{"formula": "bare (111) face of copper", "case": "reaction HfCl4 → HfCl3* + Cl* at a full inhibitor layer of (dimethylamino)dimethyl(octyl)silane (bound by SiMe2(nOct)(NMe2) → SiC12H28N* + ½ H2; 1.3 per nm²), less one molecule per cell,, 1.48 nm² surface unit cell", "xc": "optB88-vdW//r²SCAN+rVV10", "remark": "not checked against measurements", "transition-state energy (relative to the separated reactants) [eV]": -1.13, "activation barrier (from the adsorbed state) [eV]": 0.23, "shift of the transition-state energy by the inhibitor (inhibited less uninhibited surface, each at its best site) [eV]": -0.43, "reaction energy (from the separated reactants to the adsorbed products) [eV]": -1.14}